tetragonal InZrSc [I4mm, No. 107]; OFR2; electronic density of states near the Fermi level (within about 0.2 eV): 0.663 states/eV per atom; mean magnitude of the group velocity on the Fermi surface: 3.727 10⁵ m/s
Au2SiS3 [Cc]; PBEsol; lowest optical-branch frequency at the BZ center (negative for an imaginary mode): 26.05 cm-1; ε∞ (isotropic average): 9.110; polarization-averaged long-wavelength refractive index: 3.018